Simulation summary

Q: What does transition-state theory on optB88-vdW//r2SCAN+rVV10 (no better than guessing on published processes) give for the initial uptake of tetrakis(dimethylamido)molybdenum after the inhibitor (dimethylamino)trimethylsilane (100 Pa; a full layer wherever it stays) on bare TiN(100) versus amorphous SiO2 with 4.1 OH per nm² (precursor at 10 Pa) (remark: r2SCAN+rVV10 missed its lab check on sticking probabilities; first steps on ideal surfaces, not a film's selectivity; one patch of a glass that a learned potential made; the slab has a lower form; this approach missed its lab check on selectivity; uptake on SiO2 is rough; uptake on TiN(100) may be too high)?
A: The decimal log of the ratio of uptake rates on TiN(100) and on SiO$_{2}$ at 150 °C is 31.6 and the decimal log of the ratio of uptake rates on TiN(100) and on SiO$_{2}$ at 250 °C is 27.2.